Calculated properties

1. C12H15FN2O4 (space group C2, No. 5): r2SCAN + spin-orbit coupling valence-band spin splitting 0.00 meV, SOC-induced conduction-band spin splitting 0.00 meV
2. RbAl(SeO4)2 (space group P-3m1, No. 164): r2SCAN + spin-orbit coupling valence-band spin splitting 0.00 meV, valence-band spin-splitting coefficient α 0.00 eV Å, SOC-induced conduction-band spin splitting 0.00 meV, SOC-induced spin-splitting parameter α (conduction band) 0.00 eV Å
3. C10H13NO5 (space group P-1, No. 2): r2SCAN + spin-orbit coupling valence-band spin splitting 0.00 meV, valence-band spin-splitting coefficient α 0.00 eV Å, SOC-induced conduction-band spin splitting 0.00 meV, SOC-induced spin-splitting parameter α (conduction band) 0.00 eV Å
4. InTe (space group R3m): r2SCAN + spin-orbit coupling valence-band spin splitting 0.00 meV, valence-band spin-splitting coefficient α 0.15 eV Å, SOC-induced conduction-band spin splitting 17 meV, SOC-induced spin-splitting parameter α (conduction band) 0.68 eV Å